Calculated properties

r2SCAN on HSE06 geometries run on α-Al2O3 (space group R-3c), Tc on Al's site, charge +2, spin 1, about C1 symmetry, nucleus: Al with 6 O at 1.79 to 2.12 Å, 2.88 Å from the atom with the most spin finished: quadrupole coupling eQVzz/h of ²⁷Al = -3.66 MHz, net spin on the atom (in its Voronoi cell) = 0.004 electrons
DD-PBE0 on HSE06 geometries run on wurtzite AlN (space group P63mc), Pt on Al's site, charge +1, spin 1, about C3v symmetry, nucleus: Al with 4 N at 1.88 to 1.94 Å, 3.22 Å from the atom with the most spin, mean of 3 alike finished: quadrupole coupling eQVzz/h of ²⁷Al = 3.91 MHz, net spin on the atom (in its Voronoi cell) = 0.004 electrons